Simulation summary

Calculations on a sheet of WVS4 (Cm, monoclinic) (2 layers) with r2SCAN+D3(BJ) yield a work function of 6.0 eV. With PBEsol, we obtain for the (010) facet of Bi4SeTe5 (C2/m, monoclinic) (6.5 Å film) a work function of 4.2 eV. Calculations on a sheet of NbWSSe3 (Pmn21, orthorhombic) (1 layer) with OFR2 (remark: doubtful) yield a work function of 5.5 eV. With PBEsol, we obtain for the (0001) facet of CoNi3Cu2 (P-3m1, trigonal) (12.2 Å film) a work function of 5.3 eV. With HSE06, we obtain for the (010) facet of Ni5Si (Pmmn, orthorhombic) (10.9 Å film) (remark: doubtful: the cells may be in different spin or electronic states, so their differences needn't come from the stated change) a work function of 4.1 eV. With HSE06, we obtain for the (110) facet of Ni5Cu (P4/mmm, tetragonal) (5.2 Å film) a work function of 4.2 eV. With v2-sregTM, we obtain for the (001) facet of Rh2Zn (I4/mmm, tetragonal) (10.9 Å film) a work function of 5.2 eV. With WC, we obtain for the (101) facet of LaCoSb2 (P4/nmm, tetragonal) (11.9 Å film) a work function of 4.1 eV. With HSE06, we obtain for the (110) facet of Pd2Au2Ag3 (C2/m, monoclinic) (3.7 Å film) a work function of 4.4 eV. With r²SCAN, we obtain for a (110) film of Sc3RuAg2 (about 9 Å thick (on the ordered crystal's own axes), with Mg for the outermost Ag) a work function of 4.2 eV. Calculations on the (110) surface of Y2PdGe (Amm2) (11.5 Å film) with r2SCAN+SOC yield a work function of 3.7 eV. Calculations on the (100) facet of MgAuZn2 (I-4m2, tetragonal) (8.1 Å film) with AM05 yield a work function of 3.7 eV. Calculations on the (100) surface of TaRh2Zn (I4/mmm) (6.1 Å film) with r2SCAN+SOC yield a work function of 4.6 eV. With r2SCAN+SOC, we obtain for the (010) surface of Lu2Pt (Pnma) (6.9 Å film) a work function of 3.4 eV. With BEEF-vdW, we obtain for the (110) facet of rocksalt ScSe (3.8 Å film) a work function of 3.4 eV. With HSE06, we obtain for the (10-10) surface of MgSc4PtCu2 (R-3m) (6.7 Å film) a work function of 3.4 eV.